Calculated properties

We ran r²SCAN with the coupling to phonons on fluorite-type NbH2 in Fm-3m and found that its Sommerfeld coefficient γ in r2SCAN is 3.12 mJ/(mol K²).
When Ruddlesden-Popper Sr3Mo2O7 is calculated with r²SCAN, the largest atomic moment is 0.87 μB, the magnetisation is 0.01 T, the size of the spin polarisation at Fermi level is 26 % and the lead of parallel spins over the best other order is -136 meV per magnetic atom.